Computed values

We ran HSE06@PBE on a (112̄0)-oriented trigonal GaAl₂P₃ surface (P3m1) (3.9 Å film) and found that its valence band maximum below the vacuum level is 6.36 eV.
We ran DFT (PBE) on a neutral As-on-P antisite (As_{P}) (site 1 of 2) in rhombohedral ordered AlP₀.₄As₀.₆ (R3m) (40-atom cell, from the pure elements) and found that its formation energy is 0.26 eV.
When a neutral vacancy on the Cu sublattice (V_{Cu}) (site 2 of 2) in tetragonal ordered CuGa₀.₅Al₀.₅S₂ (I4̄) (under +2.25% of biaxial strain in the (001) plane, 32-atom cell, from the pure elements) is calculated with DFT (PBE), the formation energy is 0.76 eV.
We ran MACE-MPA-0 (machine-learned potential) on a neutral vacancy on the O sublattice (V_{O}) (site 2 of 2) in orthorhombic Mg₂ZnO₃ (Immm) (under +1.5% of biaxial strain in the (001) plane ({110} on the underlying cubic axes), 30-atom cell, from the pure elements) and found that its formation energy is 5.88 eV.
When the (10-10) surface of PdNi2 (P-3m1) (6.9 Å film) is calculated with DFT (PBE), the vacuum work function is 4.83 eV.
When monoclinic Ta₂VNb₃C₆ (C2/m) is calculated with DFT (PBEsol), the N(E) within ~0.4 eV of E_F is 0.377 states/eV per atom and the TaNbC₂–VNbC₂ mixing energy (C2/m endmembers as reference) is 9.202 meV atom⁻¹.
When a neutral Al-on-Sc antisite (Al_{Sc}) (site 1 of 2) in orthorhombic Sc₄AlInN₆ (Cmmm) (24-atom cell, from the pure elements) is calculated with WC (remark: doubtful: it includes the strain energy of another functional's geometry), the formation energy is 2.12 eV.
When a (111)-oriented L12 Pd₃Sn surface (9.3 Å film) is calculated with DFT (PBE), the vacuum work function is 4.72 eV.
When a (100)-oriented tetragonal Li₂BaGa₂ surface (I4/mmm) (7.4 Å film) is calculated with DFT (PBEsol), the mean nearest-neighbor separation is 2.717 Å, the slab thickness between the outermost nuclei is 6.060 Å and the shortest interatomic distance d_min is 2.422 Å.
We ran rev-vdW-DF2 on the (10-10) surface of Sc2GaN3 (P-3m1) (8.1 Å film) (remark: doubtful: it includes the strain energy of another functional's geometry) and found that its surface energy σ is 2.99 J/m^2.
We ran DFT (PBEsol) on a neutral vacancy on the P sublattice (V_{P}) in tetragonal CaPd₂P₂ (I4/mmm) (25-atom cell, from the pure elements) and found that its formation energy is 1.99 eV.
We ran WC on monoclinic Sn₆Ge₃PbSi₂ (C2) (remark: doubtful: it includes the strain energy of another functional's geometry) and found that its Sn₂GeSi–Sn₂GePb mixing energy (P4̄m2 endmembers as reference) is 4.941 meV atom⁻¹.
When a thin film exposing the (0001) face of rhodium metal (Rh) (about 11 Å thick, with Pd for the outermost Rh) is calculated with DFT (PBEsol), the N(E) within ~0.2 eV of E_F is 1.925 states/eV per atom.
We ran GFN1-xTB (tight binding) on substitutional Sb on the Nb site (Sb_{Nb}) in hexagonal NbMoS₄ (P6̄m2) (under +3% of biaxial strain in the (0001) plane, 1 in 4) (remark: doubtful: it relaxed to a cell whose proportions differ from the given one's by over 8%) and found that its N(E) within ~0.4 eV of E_F is 0.348 states/eV per atom.
When GaAl5As4Sb2 (P1) is calculated with DFT (PBEsol), the computed largest spacing between adjacent energy levels near the Fermi level is 0.777 eV and the computed energy gap between occupied and unoccupied states is 0.777 eV.
We ran PET-MAD-S 1.6 (machine-learned potential) on ZrTiSiGe (P21/m) and found that its K_0 is 126 GPa.